Ba3Sn2O5S2 (space group I213) by r2SCAN+rVV10 → volume 22 Å³ per atom
LiTl2CrF6 (space group Fm-3m), (111) surface by r2SCAN → surface energy 0.2 J/m²
Cs2Au3 (space group Immm) by r2SCAN, for the best-conducting or the mean polarisation (remark: above a zero of ε1 at 1.15 eV that is too damped to count) → energy of the lowest plasmon for the best-conducting or the mean polarisation 14.20 eV
Na2SnGeI3Br3 (space group R3), (01-12) surface by r2SCAN+rVV10 → surface energy 0.1 J/m²
Cu2BeSnTe4 (space group I-4), (213) surface by r2SCAN+rVV10 (remark: may be polar) → surface energy 0.6 J/m²
Nb2ON2F (space group C2/m) by r2SCAN → ratio of the second-greatest to the greatest of the three principal plasma energies 0.23, share of sunlight that a flat surface absorbs 70 %, transmittance of daylight through a film 10 nm thick 77 %, plasmonic quality −ε1/ε2 at 633 nm 0.00, reflectance at 633 nm 24 %, contrast of the reflectance between polarisations at 633 nm 14 points
Au2Cd3 (space group P-3m1), (11-20) surface by r2SCAN+rVV10 → work function 4.4 eV
GdLuO3 (space group R-3), temperature: 300 by Boltzmann equation in PET-OMat, on a structure that the potential relaxed and DFT didn't → share of the lattice thermal conductivity that is tunnelling between modes at 300 K by the Boltzmann equation in a learned potential 3.87 %, share of the heat-carrying phonons' scattering that is by four-phonon collisions at 300 K by the Boltzmann equation in a learned potential 4.1 %, free path beyond which half of the heat is carried at 300 K by the Boltzmann equation in a learned potential 71.6 nm, lattice thermal conductivity along a at 300 K by the Boltzmann equation in a learned potential 9.26 W/(m K), lattice thermal conductivity along b at 300 K by the Boltzmann equation in a learned potential 9.26 W/(m K), lattice thermal conductivity along c at 300 K by the Boltzmann equation in a learned potential 8.28 W/(m K)